With ωB97X-D3(BJ), we obtain for the transition state for the gas-phase protolysis reaction IrF6 + PH3 → Ir(PH2)F5 + HF (quartet path, step 2 of 2) a scissile Ir–F bond distance of 2.39 Å, a MBO of the Ir–F bond that breaks in the reaction of 0.22, a scissile H–P bond distance of 3.78 Å, a MBO of the H–P bond that breaks in the reaction of 0.00, a r(Ir–P) for the bond made in the reaction of 3.27 Å and a MBO of the Ir–P bond that forms in the reaction of 0.20.